First-principles data

1. scandium rhodium cobalt boride (ScRh2CoB) (space group P4/mmm): r²SCAN heat of formation -0.65 eV per atom
2. Ca3AsClBr2 (space group P4/mmm): TM heat of formation -2.00 eV per atom
3. Ge4SnS2Se3 (space group R-3m): LAK (remark: doubtful: it includes the strain energy of another functional's geometry) heat of formation -0.06 eV per atom
4. Zr2Cu3Ga (space group Fmmm): GGA-PBEsol heat of formation -0.30 eV per atom
5. Pt-Rh-Al compound PtRh3Al (space group Imm2): vdW-DF-cx heat of formation -0.38 eV per atom
6. yttrium lutetium antimonide (Y4LuSb5) (space group I4/m): mBEEF (remark: doubtful: it includes the strain energy of another functional's geometry) heat of formation -1.24 eV per atom
7. cobalt niobium germanide (Co2NbGe2) (space group I4/mmm): rev-vdW-DF2 (remark: doubtful: it includes the strain energy of another functional's geometry) heat of formation -0.18 eV per atom
8. Pb3S2Te (space group P-3m1), P3m1 ordering, 17% unlike pairs: MACE-MPA-0 (machine-learned potential) heat of formation -0.49 eV per atom
9. Bi4SiSe8 (space group F-43m): r²SCAN heat of formation -0.41 eV per atom
10. Mg3Zr2TaZn3Sn3 (space group P-1), P-1 ordering, 44% unlike pairs: GAM (remark: doubtful: it includes the strain energy of another functional's geometry) heat of formation -0.12 eV per atom
11. platinum gold selenide (PtAuSe2) (space group P2/m): GGA-PBEsol heat of formation -0.13 eV per atom
12. Ta4SnC2Se (space group P-6m2): WC (remark: doubtful: it includes the strain energy of another functional's geometry) heat of formation -0.53 eV per atom
13. calcium indium oxide (CaIn5O8) (space group F-43m): GGA-PBEsol heat of formation -1.82 eV per atom
14. Pd-Pt-Ni compound PdPt4Ni3 (space group I4/mmm): r²SCAN heat of formation -0.11 eV per atom
15. potassium palladium silver oxide (K5PdAgO2) (space group P4/mmm): MACE-MPA-0 (machine-learned potential) heat of formation -0.74 eV per atom
16. sodium copper bromide (Na4CuBr5) (space group R3m): LDA heat of formation -1.55 eV per atom
17. sodium mercury gallium sulfide (NaHg2GaS4) (space group Ama2): BEEF-vdW (remark: doubtful: it includes the strain energy of another functional's geometry) heat of formation -0.49 eV per atom
18. Pd-Co compound Pd4Co5 (space group I4/mmm): PET-OMat-S (machine-learned potential) heat of formation 0.02 eV per atom
19. InBN2 (space group P3m1): RPA@r²SCAN (remark: doubtful: it includes the strain energy of another functional's geometry) heat of formation 0.12 eV per atom
20. Ca2Pd4AgSb3 (space group P-4m2): r²SCAN+rVV10 (remark: doubtful: it includes the strain energy of another functional's geometry) heat of formation -0.70 eV per atom
21. Hf2Ti2In2AlGa (space group Pmm2): HSE06 heat of formation -0.34 eV per atom
22. hafnium zirconium niobium sulfide (Hf2ZrNbS8) (space group P3m1): r²SCAN+D3(BJ) heat of formation -1.70 eV per atom
23. WTiSi2C4 (space group P3m1), P3m1 ordering, 30% unlike pairs: LDA (remark: doubtful: it includes the strain energy of another functional's geometry) heat of formation 0.08 eV per atom
24. chromium cobalt germanide (CrCo2Ge) (space group P4/mmm): MS-B86bl (remark: doubtful: it includes the strain energy of another functional's geometry) heat of formation -0.15 eV per atom
25. potassium tantalum nitride (KTaN2) (space group Fd-3m): mBEEF heat of formation -0.99 eV per atom
26. U2Co3Al (space group P63/mmc): SevenNet-0 (machine-learned potential) heat of formation -0.38 eV per atom
27. cadmium copper mercury telluride (Cd2CuHgTe4) (space group Pmm2): N12 (remark: doubtful: it includes the strain energy of another functional's geometry) heat of formation -0.19 eV per atom
28. WTi8 (space group I4/mmm): HSE06 (remark: doubtful: it includes the strain energy of another functional's geometry) heat of formation 0.16 eV per atom
29. Hf2TiTe6 (space group C2/m): r²SCAN+D3(BJ) (remark: doubtful: it includes the strain energy of another functional's geometry) heat of formation -0.91 eV per atom
30. tantalum silver antimonide (TaAg6Sb) (space group P4/mmm): MACE-MPA-0 (machine-learned potential) heat of formation 0.27 eV per atom
31. TiMnFe2Ir2Al2 (space group Fmm2): PET-OMat-S (machine-learned potential) heat of formation -0.57 eV per atom
32. scandium copper oxide (ScCu2O4) (space group I4_1/a): r²SCAN heat of formation -1.84 eV per atom